First-principles data

Q: What does r²SCAN give for Ta$_{5}$Ni$_{2}$Ge$_{3}$ (C2/m, No. 12)?
A: The density is 13.26 g/cm³, the energy above competing phases is 158 meV/atom, the cohesive energy is 6.33 eV/atom and the states at Fermi level is 0.58 per eV per atom.

Task: estimate the r2SCAN with spin-orbit coupling in second variation result for Hf$_{2}$MnFe$_{3}$ (P6$_{3}$/mmc, No. 194).
Answer: orbital moment of the most magnetic atom in r2SCAN -0.014 μB

Task: estimate the r2SCANh result for Cs$_{2}$KCd$_{3}$P$_{3}$ (P$\bar{6}$2m, No. 189).
Answer: computed least direct gap 1.10 eV and density 4.32 g/cm³

Q: What does r²SCAN give for beta-tridymite-type BeF2 (P63/mmc)?
A: The shear modulus is 30.9 GPa and the Young's modulus is 81 GPa.

Q: What does r²SCAN give for LuAsS (Pnma)?
A: The volume is 19.7 Å³/atom.

Task: estimate the r2SCANh result for SrNbO$_{2}$N (Ima2, No. 46) (no spin).
Answer: volume 13.4 Å³/atom

Task: estimate the r²SCAN result for Hf$_{2}$TaWNi$_{4}$ (P4/mmm, No. 123).
Answer: volume 14.7 Å³/atom

Q: What does PBE give for ScHf$_{2}$Pt$_{3}$Sn$_{3}$ (I$\bar{4}$m2, No. 119) (no spin)?
A: The volume is 21.9 Å³/atom.

Q: What does r²SCAN give for Li$_{2}$EuGeSe$_{4}$ (I$\bar{4}$2m, No. 121)?
A: The computed least direct gap is 0.21 eV.

Task: estimate the r²SCAN result for eta-Hf3N2 (R-3m).
Answer: shear modulus 151.5 GPa and Young's modulus 371 GPa

Task: estimate the HSE06 result for alpha-Ca(BH4)2 (Fddd).
Answer: formation energy -0.38 eV/atom

Q: What does r²SCAN give for Pa$_{2}$Au$_{2}$In (P4/mbm, No. 127) (no spin)?
A: The formation energy is -0.35 eV/atom.

Q: What does r2SCAN+U+rVV10 give for Be$_{2}$CoBO$_{3}$F$_{3}$ (Cm, No. 8)?
A: The formation energy is -2.69 eV/atom.

Q: What does PBE give for La2GeP2O2 (P-4m2)?
A: The volume is 20.1 Å³/atom.

Q: What does r²SCAN give for NaAg$_{2}$PO$_{4}$ (I$\bar{4}$2m, No. 121)?
A: The electronic permittivity by r2SCAN is 3.30.

Task: estimate the PBE result for Ti2Cd (I4/mmm).
Answer: formation energy -0.08 eV/atom